Computed values

GGA-PBE predicts that SnGeSi2O8 (P3) has a hole eff. mass (directional harmonic avg.) of 2.606 mₑ.
GGA-PBEsol gives ZrS2 (P21/c, no. 14) a formation energy of -1.58 eV/atom. In the lab, ZrS2 (P-3m1) shows a formation enthalpy of -135.3 kcal/mol (298 K).
PBE0@PBE gives Mg2CdZnS4 (P3m1, no. 156) a calculated band gap of 3.76 eV.
PET-OMAD-S (machine-learned potential) gives ordered Si0.5Ge0.5 (C2/c, no. 15) a mean atomic volume of 19.3 Å³ per atom.